DFT results

When La2ScCrSe6 (space group P21/c) is calculated with r2SCAN, the spontaneous magnetization is 0.14 T.
When EuAuSb (space group P63/mmc) is calculated with r2SCAN+rVV10, the L* (CIELAB colour) is 77, the CIELAB a* is -2, the b* coordinate in CIELAB colour space is 3 and the colour coordinate C* (CIELAB) is 4.
When Pt2In3 (space group P-3m1) is calculated with r2SCAN, the absorptive part ε_2 of the interband dielectric function averaged from 800 to 2500 nm is 16.
When the Mössbauer hyperfine parameters of 121Sb in LaTiSb3 (space group Pbcm) is calculated with r2SCAN+rVV10, the average Mössbauer isomer shift (IS) referenced to InSb is -0.09 mm/s.